DFT results

Calculations on the band of the symmetric Mo-Cl stretch of Cl bonded to Cu and Mo (one mode per cell) at the reacting site after the step MoO2Cl2 → MoOCl2* + O* on clean (111) surface of copper (0.9 nm² surface cell) with r2SCAN+rVV10 (remark: not checked against measurements; the product may have lower forms) yield an IR band intensity per simulation cell (electric field along the surface normal) of 5.8 km/mol.
With HSE06, we obtain for a Na dopant on a Zn site complexed with a Na dopant on a Zn site in B4 ZnO (charge -1, spin 1/2, about Cs symmetry, nucleus: Na with 4 O at 2.15 to 2.25 Å, part of the defect, 2.25 Å from the atom with the most spin) a ²³Na nuclear quadrupole coupling constant of 4.34 MHz, an EFG asymmetry (V_xx − V_yy)/V_zz of 0.57, a net spin within the atom's Voronoi cell of 0.005 electrons, a site-projected net spin of s character (PAW sphere) of -0.001 electrons and a p-orbital spin population in the atom's PAW sphere of 0.001 electrons.
With r²SCAN, we obtain for a La dopant on a Hf site complexed with a Si dopant on a Hf site in m-HfO2 (in the q = -1 charge state) an average partial charge from Bader analysis of 2 oxygen atoms 3.6 Å away from the defect center of -1.33 e, an O Bader charge (one atom, 3.7 Å from the defect center) of -1.29 e, a Hf Bader charge (one atom, 3.8 Å from the defect center) of 2.62 e, an O Bader charge (one atom, 3.9 Å from the defect center) of -1.35 e, an O Bader charge (one atom, 4.1 Å from the defect center) of -1.32 e and a Hf Bader charge (one atom, 4.5 Å from the defect center) of 2.64 e.
With PBEsol ΔSCF on r2SCAN+rVV10 geometries, we obtain for a surface Si atom (bonded to 4 N; 0.6 Å below the adsorbate-free surface's top heavy atom) beside reacted MoF6 (split into F3Mo (on N) and 3 × F (on Si)) on pristine β-Si3N4(0001) (adsorption density 0.67 nm⁻²) (remark: its lab check passed, but had no case like this; the surface is metastable, as it has a lower form; other products may be lower) a Si 2p3/2 binding energy (referenced to the vacuum level of the adsorbate-free surface, calibrated to one measured line) of 107.49 eV and a Si 2p3/2 core-level shift with respect to the substrate line of 0.76 eV.
Calculations on Na migration by the vacancy mechanism in NiSi2 [Fm-3m] (on Si's site, paired with a vacancy of Si) with PBEsol on r2SCAN geometries (remark: not checked against measurements; activation energies built on it missed their lab check) yield an E_m (3D) of 1.39 eV and an E_saddle,max (solute hops) − E_min (solute–vacancy pair) of 1.39 eV.
With transition-state theory on r2SCAN+rVV10, we obtain for one Ar atom in amorphous phase of TiSi2O6 (at one cell's bottleneck, in a ring of 3 Ti, 3 Si and 6 O atoms, centred 2.11 Å from the nearest atom of the undisturbed glass, closest contact Ar to O 2.64 Å) (remark: not checked against measurements; a learned potential made the glass; uncertain by an order of magnitude or more; a real film may be far more permeable) a log10 permeability coefficient (mol m⁻¹ s⁻¹ Pa⁻¹) for that cell at 25 °C, dilute gas of -39.6, a log10 permeability coefficient (mol m⁻¹ s⁻¹ Pa⁻¹) for that cell at 200 °C, dilute gas of -30.2, a log10 permeability coefficient (mol m⁻¹ s⁻¹ Pa⁻¹) for that cell at 400 °C, dilute gas of -25.5 and a log10 permeability coefficient (mol m⁻¹ s⁻¹ Pa⁻¹) for that cell at 900 °C, dilute gas of -20.7.
Calculations on a normal Si–Si bond plus one extra H atom near the interface of SiO2 with Si0.75Ge0.25(001) pseudomorphically strained to Si (1.6 Å deep in Si0.75Ge0.25, measured from interface 1) with HSE06 (remark: one site in one model; a metastable level; its depth differs with its charge; this method missed its lab check) yield an ε(+1/0) − E_VBM, Si0.75Ge0.25 of 0.63 eV and an ε(0/-1) − E_VBM, Si0.75Ge0.25 of 0.54 eV.
Calculations on the etch step H2O2(g) → H2O (near the surface, with no covalent bond to it) + O (on the site's own Si and its neighbour Si), with the surface's Si-Si parted (the first reaction of H2O2 near the Si-Si back bond of (*Si)(*SiH)SiF2; once the site has reacted with 1 HF) on H-Si(110) surface with each top Si atom singly terminated (cell area 1.25 nm²) with transition-state theory on HSE06-D3(BJ)//r2SCAN+rVV10 (remark: r2SCAN+rVV10 missed its lab check on barriers; another bond may react more easily) yield a log10 reaction rate (s⁻¹ per free site, from gas, 1 Torr, 25 °C) of -4.8, a log10 reaction rate (s⁻¹ per free site, from gas, 1 Torr, 250 °C) of -2.0, a log10 reaction rate (s⁻¹ per free site, from gas, 1 Torr, 600 °C) of -0.3, a log10 of the rate constant in s⁻¹ for reaction from the adsorbed state at 25 °C of 1.4, a log10 of the rate constant in s⁻¹ for reaction from the adsorbed state at 250 °C of 5.7 and a log10 of the rate constant in s⁻¹ for reaction from the adsorbed state at 600 °C of 8.0.
Calculations on BeO [P63mc, hexagonal] (WZ, (0001)[2-1-10] shear loading, other σ_ij = 0) with r²SCAN yield an initial shear modulus of 147 GPa.
Calculations on Sn on Hf's site in HfSiO4 [I41/amd] (net spin 0 μB at charge 0 and 1 μB at charge -1) with r2SCAN + one-dimensional multiphonon theory with HSE06 coupling (remark: one charge is never the lowest (negative U); from an extrapolated curve; such values missed their lab check badly, and real capture can be far faster) yield an electron capture cross section by direct multiphonon emission at room temperature for the defect in charge state 0 of 1.6e-15 cm².
With LAK on r2SCAN geometries, we obtain for an O atom (bonded to 3 In and 1 Zn; 3.37 Å from the defect) at interstitial H (charge -1; as a hydroxyl; nearest metals In at 2.6 Å, In at 2.7 Å, In at 3.2 Å, In at 3.2 Å and In at 3.4 Å) in amorphous In-Zn oxide (In:Zn = 1:1) (remark: such values missed their lab check; a learned potential made the glass; it may ionize in a larger cell; metals trap two of the electrons, and in HSE06 such forms are almost never as stable as charge +1) a ¹⁷O C_Q of -2.45 MHz.
With PBEsol ΔSCF on r2SCAN geometries, we obtain for a Ti dopant on a Hf site complexed with an Y dopant on a Hf site in ordered Hf0.5Zr0.5O2 [Pc, monoclinic] (polar orthorhombic phase, Hf and Zr in alternate (001) planes, charge -1, atom: Ti with 7 O at 1.82 to 2.50 Å, part of the defect) (remark: such values missed their lab check, which had only other elements) a Ti 2p binding energy minus that of titanium substituting for hafnium in charge state 0 of -0.25 eV.
Calculations on a substitutional Sn dopant complexed with F at an interstitial site in diamond-cubic Ge [Fd-3m, cubic] (at the measured lattice, charge +1, atom: Ge with 1 F at 1.88 Å and 3 Ge at 2.42 to 2.43 Å, 1.9 Å from the defect) with PBEsol ΔSCF on r2SCAN geometries (remark: such values missed their lab check; one k-point can split like atoms by about 0.3 eV) yield a Ge 2p core-level binding energy shift from the defect-free crystal of 0.76 eV.
Calculations on an O atom (bonded to 2 In and 1 Zn; 3.84 Å from the defect) at an O vacancy holding one H (charge -1; as H on metal; the missing O was bonded to 2 Ga and 1 Zn; nearest metals Zn at 1.6 Å, Ga at 1.7 Å, Ga at 1.9 Å, Ga at 3.2 Å and Ga at 3.2 Å) in amorphous In-Ga-Zn oxide (In:Ga:Zn = 1:4:1) with HSE06 on r2SCAN geometries (remark: such values missed their lab check; a learned potential made the glass; metals trap two of the electrons, and in HSE06 such forms are almost never as stable as charge +1) yield a ¹⁷O C_Q of 5.89 MHz.
Calculations on the reactant complex of the gas-phase protolysis Ta(CH3)3Cl2 + CH3C(O)OH → Ta(CH3C(O)O)(CH3)3Cl + HCl (singlet) with ωB97X-D3(BJ) yield an entropy change from the isolated reactants at 298 K and 1 bar of -168.6 J/(mol K) and a Hirshfeld group charge Q of the atoms originating from the first reactant of -0.15 e.
Calculations on an ordered monolayer of the silanetriol C6H7F9O3Si (O-H* + R-Si(OH)3 → O-Si(OH)2R* + H2O, R = 1H,1H,2H,2H-perfluorohexyl) on 4H-SiC(0001), with one OH on each top Si atom (3.49 molecules per nm², 2 per cell) with BEEF-vdW on rev-vdW-DF2 geometries (remark: this kind of calculation missed its lab check; on the hexagonally stacked one of this polytype's two terraces; such changes were mostly too negative; the silanes aren't cross-linked; the uncoated slab has two close forms, which differ in work function) yield a work function change upon coating (vacuum level shift, no band bending) of 1.39 eV.
Calculations on cubic rocksalt (B1) AlN with strontium and silicon substituting 4.17% and 4.17% of the cations, respectively (0 GPa, Al44Sr2Si2N48 quasirandom supercell, single configuration) with r2SCAN+rVV10 (remark: not checked against measurements) yield an a-axis lattice parameter of 4.094 Å.
With detailed balance with unit sticking on rev-vdW-DF2, we obtain for I_ad on Pt(111) (remark: this method missed its lab check on binding energies) a log10 k_des (s⁻¹) at 200 °C of -17.1, a log10 k_des (s⁻¹) at 300 °C of -11.6 and a log10 k_des (s⁻¹) at 400 °C of -7.8.
Calculations on an Al dopant on a Si site complexed with a C dopant on a Si site in α-quartz SiO2 [P3221, trigonal] (spin magnetic moments of 2 and 1 μB in charge states +1 and 0, respectively) with HISS (remark: the carrier changes its orbital on the way; from an extrapolated curve; such barriers missed their lab check, and real ones can be far lower) yield a height of the crossing point above the initial-state minimum in the configuration coordinate diagram, hole capture at q = 0 of 0.03 eV.
With r2SCAN+rVV10 with HSE06 band edges, we obtain for P on Ga's site in GaAlSb2 [P-4m2] (an ordered alloy) a zero-phonon energy for hole capture at a centre of charge 0 of 0.61 eV, a relaxation energy for hole capture in charge state 0 of 0.07 eV and a PL FWHM (300 K, hole capture, initial charge 0) of 0.15 eV.
Calculations on the reaction Ga(CH3)3(g) + H* → Ga(CH3)2* + CH4(g) (exchange with a surface group; the two bonds swap partners) at a surface Ge atom next to Si on H-terminated Si(001)-(2×1) (cell area 2.36 nm²) with transition-state theory on RPBE//r2SCAN+rVV10 (remark: not checked against measurements) yield a log10 reaction rate (s⁻¹ per free site, from the gas, 1 Torr, 400 °C) of -8.8, a log10 reaction rate (s⁻¹ per free site, from the gas, 1 Torr, 600 °C) of -6.4, a log10 reaction rate (s⁻¹ per free site, from the gas, 1 Torr, 800 °C) of -4.9 and a log10 reaction rate (s⁻¹ per free site, from the gas, 1 Torr, 1000 °C) of -3.9.
Calculations on Si on Al's site next to Zr on Al's site in alpha-Al2O3 [R-3c] (charge +1, spin 1/2, about C1 symmetry, nucleus: Al with 6 O at 1.83 to 2.03 Å, 3.53 Å from the atom with the most spin) with PBEsol on HSE06 geometries (remark: this charge is never the stable one; the isotropic part lacks core polarization) yield an isotropic ²⁷Al HFCC of 36.8 MHz and a ²⁷Al anisotropic hyperfine constant b (A∥ = a + 2b) of 1.39 MHz.
Calculations on an O atom (bonded to 3 Hf at 2.07 to 2.45 Å and 1 Ti at 2.10 Å; 3.3 Å from the defect's centre; 2.0 Å into the amorphous HfO2 from the electrode's outer plane) at interstitial H (4.0 Å into the amorphous HfO2 from the electrode's outer plane) in a stack of metal-insulator-metal stack of amorphous HfO2 and amorphous SiO2 with TiN(001) electrodes (oxygen excess of 1.7 nm⁻²) with r2SCAN ΔSCF (remark: atoms' shifts narrowly missed their lab check; one small model of the interface; the stack has a lower, rebuilt form; includes a wider rearrangement of the stack) yield a ΔBE (O 1s, same atom, with defect minus without) of -0.35 eV.
Calculations on interstitial H near the interface of orthorhombic Hf0.5Zr0.5O2(100) on amorphous Al2O3 (2.1 Å into the amorphous Al2O3 from interface 2, bonded to 1 O at charge +1, bonded to 1 Al at charge -1) with HISS (remark: one site in one model; the same calculation in HSE06 missed its lab check) yield an E_t − E_V (+1/-1, o-Hf0.5Zr0.5O2) of 4.60 eV.